a parallel bilayer of MoSe2 in AbA AbA stacking, at +4% biaxial strain, sites lettered from the bottom, anions in capitals by r2SCAN+rVV10 (remark: not checked against measurements) → energy measured from that of the AbA BcB registry 83.96 meV per unit cell, interlayer distance between facing atomic planes 3.868 Å
bilayer of WSSe (S-W-Se from the bottom) in AbA AbA stacking, sites lettered from the bottom, anions in capitals by rev-vdW-DF2 (remark: not checked against measurements; sensitive to the choice of valence shells) → energy measured from that of the AbA BcB registry 74.10 meV per unit cell, interlayer distance between facing atomic planes 3.712 Å
bilayer of MoSSe (Se-Mo-S from the bottom) on MoSSe (S-Mo-Se from the bottom) midway between AbA BcB and AbA CaC stacking, sites lettered from the bottom, anions in capitals by DFT (LDA) (remark: not checked against measurements) → energy measured from that of the AbA BcB registry 17.49 meV per unit cell, interlayer distance between facing atomic planes 3.251 Å
a parallel bilayer of WS2 in AbA AbA stacking, at -2% biaxial strain, sites lettered from the bottom, anions in capitals by HSE06-D3(BJ) on r2SCAN+rVV10 geometries (remark: not checked against measurements; sensitive to the layer spacing, which this method didn't relax) → energy measured from that of the AbA BcB registry 116.94 meV per unit cell